{"compound": "PCl3 adsorbed on bare cubic TaN(100), distorted", "system": "coverage 0.65 per nm², reacted: split into P (on N and Ta) and 3 × Cl (on Ta), 3 P-Cl bonds opened", "method": "vdW-DF2", "remark": "may include a relaxation of the slab itself; the thin slab distorts; the surface is metastable, as it has a lower form", "shortest bond from adsorbate Cl to surface Ta [Å]": 2.40}